Calculations on Cu6 Pd1 Pt1 (No. 123) (at the lattice parameters of PtNiCu<sub>6</sub>) with r²SCAN+rVV10 yield a density of states within about 0.2 eV of the Fermi level of 0.380 states/eV per atom.
With r2SCAN meta-GGA, we obtain for IrB (Cmcm) a density of states within about 0.2 eV of the Fermi level of 0.179 states/eV per atom, a mean Fermi velocity of 6.238 10⁵ m/s, a Drude plasma energy (mean over directions) of 4.381 eV and a resistivity times mean free path, ρλ (mean over directions) of 17.36 10⁻¹⁶ Ω m².
With DFT-LDA, we obtain for V3 W5 (No. 229) (at the lattice parameters of Nb<sub>3</sub>W<sub>5</sub>) a density of states within about 0.2 eV of the Fermi level of 0.627 states/eV per atom.
Calculations on Hf2CuGe (P4/mmm) with r2SCAN meta-GGA yield a density of states within about 0.2 eV of the Fermi level of 0.693 states/eV per atom and a mean Fermi velocity of 3.501 10⁵ m/s.
With r²SCAN+rVV10, we obtain for Ir1 Pt3 (No. 139) a density of states within about 0.2 eV of the Fermi level of 1.455 states/eV per atom, a mean Fermi velocity of 3.669 10⁵ m/s, a Drude plasma energy (mean over directions) of 6.821 eV, a Drude plasma energy (in the basal plane) of 7.326 eV, a Drude plasma energy (along c) of 5.680 eV and a resistivity times mean free path, ρλ (mean over directions) of 4.946 10⁻¹⁶ Ω m².
Calculations on Au2 Ga2 Zn1 (No. 164) (at the lattice parameters of Pt<sub>2</sub>ZnGa<sub>2</sub>) with MS0 yield a density of states within about 0.2 eV of the Fermi level of 0.231 states/eV per atom.
With HSE06 hybrid DFT, we obtain for Mo1 Ni2 Pt1 (No. 119) a density of states within about 0.2 eV of the Fermi level of 0.561 states/eV per atom and a mean Fermi velocity of 4.120 10⁵ m/s.
With r2SCAN meta-GGA, we obtain for In2 Mg2 Sr1 (No. 139) a density of states within about 0.2 eV of the Fermi level of 0.422 states/eV per atom.